Calculated properties

Crystal & Space group & Case & Theory & Remark & Result \\
\hline
one Ta atom on suspended single-layer 1H-MoSe$_{2}$ with a vacancy cluster of one Mo plus its six nearest-neighbour Se atoms & - & - & HSE06+rVV10 on r2SCAN+rVV10 geometries & the same calculation in r2SCAN+rVV10 missed its lab check; includes a lasting relaxation of the sheet; the empty opening is metastable & adsorption energy at the most stable site, relative to the isolated atom (positive = bound) 9.32 eV; E$_{TS}$ (through-sheet penetration, free atom = 0) -8.36 eV; energy relative to an adatom on the pristine sheet at its deepest site -6.93 eV; E$_{TS}$ for penetration vs. adatom on the pristine sheet -5.97 eV \\
nickel monoaluminide (NiAl) & Pm$\bar{3}$m, #221 & (4 4 $\bar{1}$) face, unreconstructed, vicinal to (110), second lowest-energy edge termination in PBEsol at midway chemical potentials, whose least coordinated atom is Ni with 7 neighbours, with 0.5 fewer Al atoms per period than the crystal and its terraces would have & DFT (PBEsol) & not checked against measurements & γ$_{surf}$ (chemical potentials midway between the pure elements' limits) 2.09 J/m² \\